Calculated properties

crystal	case	theory	remark	result
ring-opening step cyclo[C(CH)CCCCH(O)]* -> CHC(C)CH(O)CC* on the Ir(100) surface	-	r²SCAN+rVV10//rev-vdW-DF2	the same calculation in rev-vdW-DF2 missed its lab check	forward activation barrier from the adsorbed reactant 0.81 eV
reaction Cu(CH3C(O)CHC(CH2)O)(acac)* → Cu(acac)* + CH3C(O)CHC(CH2)O* on Al/Cu-terminated θ-CuAl2(101)	acac: acetylacetonate	rev-vdW-DF2	this method missed its lab check; the saddle has no imaginary mode on a rigid slab; further bonds break past the saddle	forward activation barrier from the adsorbed reactant 0.00 eV
ScCl₃* → ScCl₂* + Cl* on the Sc/Si-terminated ScSi(010) surface (lattice constants c < a < b)	-	r²SCAN+rVV10//rev-vdW-DF2	the same calculation in rev-vdW-DF2 missed its lab check	forward activation barrier from the adsorbed reactant 0.75 eV; ETS − E(gas-phase reactant) -3.47 eV
formation of cyclo[CH₂CH₂CH₂CHCHCH]* and H* from cyclo[CH₂CH₂CH₂CH₂CHCH]* on the Ti₅Si₃(0001) facet with Si/Ti termination	-	r²SCAN+rVV10//rev-vdW-DF2	the same calculation in rev-vdW-DF2 missed its lab check; run without spin, with rev-vdW-DF2's change with spin added; the program warned about an electronic state	forward activation barrier from the adsorbed reactant 0.64 eV; ETS − E(gas-phase reactant) -1.34 eV
reaction Ru(EtCp)2* → Ru(EtCp)* + (EtCp)* on Ru(0001) precovered with 7.5 CO per nm²	periodic surface cell of 1.59 square nanometres	optB88-vdW//rev-vdW-DF2	the same calculation in rev-vdW-DF2 missed its lab check on clean surfaces' barriers; DFT didn't follow the whole path	forward activation barrier from the adsorbed reactant 1.31 eV
ZrF₂* → ZrF* + F* on the Al-terminated D0₂₃ ZrAl₃(110) surface	-	optB88-vdW//rev-vdW-DF2	the same calculation in rev-vdW-DF2 missed its lab check; the saddle has no imaginary mode on a rigid slab	forward activation barrier from the adsorbed reactant 0.88 eV
Si₂H₆* → SiH₃SiH₂* + H* on Cl-precovered, Si-terminated tetragonal MoSi₂(112) (4.8 Cl/nm²)	periodic surface cell of 1.24 square nanometres	rev-vdW-DF2	this method missed its lab check on clean surfaces' barriers; the surface itself rearranges; the layer rearranges into a higher form than its reference, and a lower one may exist; only an estimate, as no saddle converged	forward activation barrier from the adsorbed reactant 0.34 eV; reverse activation barrier from the separately adsorbed products 0.71 eV; transition-state energy relative to that on the clean surface, both referenced to the gas phase -0.02 eV
the reaction Al(CH3)* → Al* + CH3* on Al-terminated Ni2Al3(10-11)	-	optB88-vdW//rev-vdW-DF2	the same calculation in rev-vdW-DF2 missed its lab check; the barrier may be too low, as DFT didn't follow the whole path	forward activation barrier from the adsorbed reactant 0.76 eV
the reaction MoOF4* → MoF4* + O* on Mo(110) precovered with 10.7 H per nm²	1.12 nm² cell	rev-vdW-DF2	this method missed its lab check on clean surfaces' barriers	forward activation barrier from the adsorbed reactant 0.26 eV; ETS − E(gas-phase reactant) -2.69 eV; transition-state energy relative to that on the clean surface, both referenced to the gas phase 0.78 eV
reaction Rh(cyclo[CH2CHCHCHCHCH])(EtCp)* → Rh(EtCp)* + cyclo[CH2CHCHCHCHCH]* on Rh(100)	-	rev-vdW-DF2	this method missed its lab check; an adsorbate's ring lies on the surface, and has nearly left its metal; the barrier may be far too high, as the path may not begin at the reactant's lowest pose	forward activation barrier from the adsorbed reactant 0.83 eV
reaction Ru(tmm)(CO)3* → Ru(CO)3* + tmm* on Al-terminated RuAl(100) precovered with 5.0 C2H5 per nm²	1.61 nm² cell, tmm: trimethylenemethane	r²SCAN+rVV10//rev-vdW-DF2	the same calculation in rev-vdW-DF2 missed its lab check on clean surfaces' barriers; DFT didn't follow the whole path	forward activation barrier from the adsorbed reactant 1.68 eV; ETS − E(gas-phase reactant) 1.26 eV
bond scission in adsorbed CH₃CHCH₂ yielding CH₃CHCH* + H* on the Si/Ti-terminated (131) plane of the C54 polymorph of TiSi₂ (Miller indices for a < b < c)	-	r²SCAN+rVV10//rev-vdW-DF2	the same calculation in rev-vdW-DF2 missed its lab check	forward activation barrier from the adsorbed reactant 0.86 eV; ETS − E(gas-phase reactant) -0.58 eV